Formula & Symmetry & Case & Method & Result \\
\hline
potassium gallium sulfide K$_{13}$Ga$_{19}$S$_{32}$ & P1, #1 & - & r²SCAN+rVV10 & net magnetic moment 0.00 μB/atom \\
sodium zinc nitride NaZnN & I4/mmm, #139 & - & r²SCAN+rVV10 & mean surface energy of the equilibrium shape 0.44 J/m²; share of the equilibrium shape on its main form of face 70 %; flatness of the equilibrium shape 1; elongation of the equilibrium shape 1.24; sphericity of the equilibrium shape 0.82; formation energy of a 5 nm particle -0.063 eV per atom \\
BaSr$_{2}$BiI$_{2}$Br & P4/mmm, #123 & - & r2SCAN meta-GGA & net magnetic moment 0.00 μB/atom \\
calcium tin arsenide Ca$_{4}$SnAs$_{4}$ & P$\bar{4}$2$_{1}$c, #114 & - & r2SCAN meta-GGA & formation energy -1.09 eV/atom \\
cesium lutetium hafnium oxide CsLuHf$_{2}$O$_{6}$ & P$\bar{3}$1m, #162 & - & r2SCAN meta-GGA & volume 19.9 Å³/atom \\
calcium magnesium telluride Ca$_{2}$MgTe$_{3}$ & P6$_{3}$/mcm, #193 & - & DD-RSH-CAM with spin-orbit coupling & calculated band gap 2.20 eV \\
gallium aluminum phosphide GaAl$_{2}$P$_{3}$ & Cc, #9 & H$_{\mathrm{i}}$ center & r2SCAN meta-GGA & binding energy of one added H atom -1.96 eV; volume that one added H atom takes up 10.2 Å³; change of the cell's net moment with one H atom added 1 μB \\
BaLaH$_{2}$OCl & P4/nmm, #129 & K$_{\mathrm{Ba}}$ center & r²SCAN+rVV10, against HSE06's band edges & defect's donor level, below the conduction-band bottom 2.04 eV; defect's acceptor level, above the valence-band top 2.13 eV; defect's deepest level, from the nearer band edge 2.04 eV \\
neodymium copper oxide Nd$_{3}$CuO$_{6}$ & P2/m, #10 & - & r2SCAN meta-GGA & density 6.97 g/cm³; energy above competing phases 14 meV/atom \\
tantalum gold germanide Ta$_{48}$AuGe$_{15}$ & P1, #1 & - & r2SCAN meta-GGA & shear modulus 80 GPa; Young's modulus 214 GPa \\
Mg2SiO4 & Cmc21 & - & r2SCAN meta-GGA & net magnetic moment 0.00 μB/atom \\
cadmium telluride CdTe$_{2}$ & Pa$\bar{3}$, #205 & (110) surface & r²SCAN+rVV10 & surface energy 0.47 J/m2 \\
CsTeO$_{2}$F & Cm, #8 & - & r²SCAN+rVV10 & density 5.07 g/cm³; energy above competing phases 61 meV/atom; cohesive energy 3.77 eV/atom \\
barium zinc silicide BaZnSi & P6$_{3}$/mmc, #194 & - & r2SCAN meta-GGA & density 4.75 g/cm³; energy above competing phases -30 meV/atom; cohesive energy 3.19 eV/atom; states at Fermi level 0.21 per eV per atom \\
barium germanide BaGe$_{3}$ & P6$_{3}$/mmc, #194 & - & r²SCAN+rVV10 & volume 25.5 Å³/atom \\
lead lanthanum sulfide Pb$_{5}$La$_{2}$S$_{8}$ & C2/m, #12 & (20$\bar{1}$) surface & r²SCAN+rVV10 & surface energy 0.42 J/m2 \\